r²SCAN predicts that the (-131) surface of Nd2Mn3Sb4S12 (P-1) (ending in S over NdSb) has a surface energy σ of 0.33 J/m². r²SCAN gives the (100) surface plane of NbRh (#51) (NbRh-terminated, with NbRh beneath) a surface energy σ of 2.24 J/m². r²SCAN predicts that the (112) surface plane of Pt2CuZn (#139) (Pt2CuZn-terminated, with Pt2CuZn beneath) has a surface energy σ of 1.61 J/m². r²SCAN gives the (100) surface plane of YGaF6 (#225) (F-terminated, with YGaF4 beneath) a surface energy σ of 0.71 J/m². r²SCAN predicts that the (110) surface plane of Ba2ZnSi2O7 (#15) (O-terminated, with O and Si beneath) has a surface energy σ of 0.76 J/m². r2SCAN+U gives the (121) surface plane of VO (#59) (VO-terminated, with VO beneath) a surface energy σ of 1.98 J/m². r²SCAN gives the (0001) surface of CoSn (P6/mmm) (ending in half a plane of Sn over Co3Sn) a surface energy σ of 1.09 J/m². r²SCAN predicts that the (11-1) surface plane of Ag3VO4 (#15) (terminated by half a plane of Ag, with O beneath) has a surface energy σ of 0.42 J/m². r²SCAN predicts that the (100) surface plane of ordered W0.5Mo0.5 (#129) (WMo-terminated, with WMo beneath) has a surface energy σ of 3.27 J/m². r²SCAN predicts that the (101) surface plane of Y2Pd5Si2 (#123) (terminated by half a plane of YPd, with Pd beneath) has a surface energy σ of 1.76 J/m². r2SCAN+rVV10 gives the (101) surface of Sr4As2O (I4/mmm) (ending in half a plane of SrO over Sr) a surface energy σ of 0.78 J/m². r2SCAN+U predicts that the (101) surface plane of BaCo2V2O8 (#142) (terminated by O (out of CoO2), with CoO (out of CoO2) and O beneath) has a surface energy σ of 0.77 J/m². r²SCAN predicts that the (010) surface plane of YNiIn2 (#63) (Y-terminated, with 2 In beneath) has a surface energy σ of 1.11 J/m². r²SCAN predicts that the (001) surface plane of Cu2InAlS4 (#121) (terminated by half a plane of Cu, with 2 S beneath) has a surface energy σ of 0.39 J/m². r²SCAN gives the (0001) surface plane of NdCuSi (#194) (terminated by half a plane of Nd, with CuSi beneath) a surface energy σ of 1.54 J/m². r2SCAN+rVV10 predicts that the (101) surface plane of TlCuSe (#129) (Se-terminated, with Cu beneath) has a surface energy σ of 0.35 J/m².